Calculated properties

| Compound | Space group | System | Method | Remark | Result |
|---|---|---|---|---|---|
| rhombohedral NiI₃ (nickel iodide) | R-3 | - | HSE06+D3(BJ) | - | spin polarisation near the Fermi level 95.20 %; largest spin moment on one atom 1.319 μB |
| HfSn₂S₆ (hafnium tin sulfide) | - | Ga_Sn in a sheet, 1 in 8 | r2SCAN | - | work function 7.17 eV |
| monoclinic GeSi₅(010) | P2₁/m | 7.7 Å film, hydrogen-capped | PET-OMat-S (machine-learned potential) | - | surface energy relative to the bulk and H2 molecules 0.109 J/m² |
| Zr2Ru3PdSi3 | Amm2 | (110) surface, 7.1 Å film | PBEsol | - | work function 4.25 eV |
| trigonal Rb₂LiTiCl₆ (rubidium lithium titanium chloride) | P-3m1 | (10-10) facet, 18.1 Å film | r2SCAN | - | surface energy 0.12 J/m² |
| orthorhombic CaHOF(100) | Pmn2₁ | 5.3 Å film | HLE16 | - | electron affinity 1.50 eV |
| tetragonal HfTiPdCu intermetallic | P4mm | - | PBEsol | - | bulk modulus 152 GPa |
| tetragonal Ca₂AuGa intermetallic | P4/mmm | (110) facet, 7.6 Å film | PBEsol | - | density of states within about 0.2 eV of the Fermi level 0.733 states/eV per atom |
| hexagonal Sc₆Zr₂Ag intermetallic | P-62m | - | r2SCAN | - | energy of formation -0.07 eV per atom |
| rock-salt ScAs | Fm-3m | (001) surface, 10.8 Å film | r2SCAN | - | work function 4.30 eV |
| cubic Ta₃Nb₄Mo intermetallic | Im-3m | - | PBEsol | - | density of states within about 0.4 eV of the Fermi level 1.241 states/eV per atom; highest zone-centre vibration of the computed cell 211.8 cm⁻¹; energy of mixing from Ta3Mo5 and Ta3Nb5 in the Im-3m structure 12.07 meV/atom |
| K2PdNiH6 | P-3m1 | Al substituting for Ni, 1 in 6 | HSE06 | - | substitution energy 0.79 eV |
| rhombohedral Mg₃Pd₄Sb (magnesium palladium antimonide) | R-3m | V_Mg× (8-fold site), 32-atom cell, from the pure elements | HSE06 | doubtful: it includes the strain energy of another functional's geometry | defect formation energy 2.45 eV |
| rhombohedral SrB₂PtO₆ | R-3 | Ge_B, 12.5% Ge | HSE06 | - | net spin moment of the cell 1 μB; largest spin moment on one atom 0.645 μB |
| monoclinic In₈Te₂Se₃S₃ | Cm | nanosheet, 1 layer | MS1 | doubtful | electron affinity 4.03 eV |
| Pd3PtSi8 | C2/m | - | r2SCAN | - | mean distance from Pt to its 8 nearest neighbours 2.550 Å; mean distance from Pd to its 8 nearest neighbours 2.548 Å |